The point defect Be_Ni^{0} in Be4NiSi (F-43m) (simulation box of 24 atoms) was studied in PBE, where its density of states within about 0.4 eV of the Fermi level equals 0.233 states/eV per atom. LaTi3Si4 (Pm) was studied in r²SCAN, where its density of states within about 0.4 eV of the Fermi level equals 0.543 states/eV per atom. The point defect O_C in rock-salt TaC (on 1 of 16 sublattice sites) was studied in PBE, where its density of states within about 0.4 eV of the Fermi level equals 0.305 states/eV per atom. Within PBEsol, the point defect S_C (site 2 of 3) in WTi4C5 (R-3m) (20% S-doped) is found to have a density of states within about 0.4 eV of the Fermi level of 0.460 states/eV per atom.